Computed values

rev-vdW-DF2 predicts that Si3H8(ad) → SiH3SiH2SiH2(ad) + H(ad) on NiSi(111) (Ni/Si-terminated) with dmap precoverage 1.9 nm⁻² (1.54 nm² cell, dmap: 1-dimethylamino-2-propoxide) (remark: this method missed its lab check on clean surfaces' barriers; an adsorbed state may be short-lived; it may split as it lands; the layer has a lower arrangement that the search missed; getting through the layer probably has a higher barrier; no saddle, as the path falls straight to the products) has a peak energy of the proposed reaction pathway with respect to the adsorbed reactant of 0.14 eV.
RPBE//rev-vdW-DF2 predicts that the reaction Ru(PhEt)(chd)* → Ru(PhEt)* + chd* on Ru(10-15) precovered with 11.8 H per nm² (1.69 nm² cell, PhEt: ethylbenzene, chd: 1,3-cyclohexadiene) (remark: an adsorbate's ring lies on the surface, and has nearly left its metal; the barrier may be far too high, as the top wasn't joined to the reactant; no saddle, as the path falls straight to the products) has a peak energy of the proposed reaction pathway with respect to the adsorbed reactant of 0.64 eV.
optB88-vdW//rev-vdW-DF2 predicts that RhCl(PF3)2(a) → Rh(PF3)2(a) + Cl(a) on the Rh(111) surface with a preadsorbed boron density of 23.5 atoms/nm² (1.57 nm² cell) (remark: the same calculation in rev-vdW-DF2 missed its lab check on clean surfaces' barriers; the surface itself rearranges; a bond is so stretched that an adsorbate may be little more than its pieces; the layer rearranges into a higher form than its reference, and a lower one may exist; it may split as it lands; the layer has a lower arrangement that the search missed; the search may have missed a lower arrangement of the layer; no saddle, and the path may rise further) has a peak energy of the proposed reaction pathway with respect to the adsorbed reactant of 0.16 eV.
RPBE//rev-vdW-DF2 gives the reaction Co(CH3CH(CH3)NC(CH2)NCH(CH3)CH3)(iPr-amd)* → Co(iPr-amd)* + CH3CH(CH3)NC(CH2)NCH(CH3)CH3* on Co/Si-terminated CoSi2(110) (iPr-amd: N,N'-diisopropylacetamidinate) (remark: no saddle was found on the path) a peak energy of the proposed reaction pathway with respect to the adsorbed reactant of 0.45 eV.
RPBE//rev-vdW-DF2 gives BHI2* dissociation to BHI* + I* at the (110) surface of molybdenum (remark: no saddle, as the path falls straight to the products; further bonds break past the saddle) a peak energy of the proposed reaction pathway with respect to the adsorbed reactant of 0.11 eV and a highest energy on the proposed pathway, relative to the vapour-phase reactant of -0.22 eV.
r2SCAN+rVV10//rev-vdW-DF2 gives dissociation of adsorbed Al(N(CH3)2)(ethylcyclopentadienyl) into adsorbed Al(N(CH3)2) and adsorbed ethylcyclopentadienyl on the Al/Ru-terminated (110) surface of RuAl (remark: the same calculation in rev-vdW-DF2 missed its lab check; an adsorbate's ring lies on the surface, and has nearly left its metal; the barrier may be far too high, as the top wasn't joined to the reactant; no saddle, as the path falls straight to the products; the slab's lower magnetic state isn't used) a peak energy of the proposed reaction pathway with respect to the adsorbed reactant of 0.16 eV.
r2SCAN+rVV10//rev-vdW-DF2 gives the reaction AlH(hfac)* → Al(hfac)* + H* on Ir(111) (hfac: hexafluoroacetylacetonate) (remark: the same calculation in rev-vdW-DF2 missed its lab check; a bond is so stretched that an adsorbate may be little more than its pieces; no saddle was found on the path) a peak energy of the proposed reaction pathway with respect to the adsorbed reactant of 0.15 eV.